We ran HSE06 on PbO in Imma and found that its calculated VBM–CBM gap is 2.91 eV. Measurements on PbO (phase not stated) find a band gap of 1.9 eV (298 K).
We ran HSE06 on MgZnGaSbN₄ in Pc, No. 7 and found that its calculated VBM–CBM gap is 2.52 eV.
When thulium aluminum oxide (Tm₃AlO₆) in P2₁/c, No. 14 is calculated with HSE06 (remark: 4f levels left out), the calculated minimum direct energy gap is 6.92 eV and the calculated E_gap with SO coupling is 6.88 eV.
When lithium aluminum oxide (Li₃AlO₃) in C222₁, No. 20 is calculated with r2SCAN, the calculated minimum direct energy gap is 5.79 eV.
We ran r2SCAN on thallium niobium oxide (TlNbO₄) in C2/c, No. 15 and found that its calculated density is 8.04 g/cm^3 and its crystal binding energy relative to isolated atoms is 5.30 eV atom⁻¹.
When hafnium titanium oxide (HfTi₃O₈) in P-1, No. 2 is calculated with r2SCAN+rVV10, the calculated density is 5.00 g/cm^3, the energy above the lowest-energy combination of other phases is 40 meV atom⁻¹ and the crystal binding energy relative to isolated atoms is 7.15 eV atom⁻¹.
We ran r2SCAN+rVV10 on mercury tin arsenide (HgSnAs₂) in I-42d, No. 122 and found that its volume is 28.1 Å3/atom.
We ran HSE06 on Mg₂NiHg intermetallic in Fm-3m, No. 225 and found that its net spin moment is 0.00 Bohr magnetons per atom.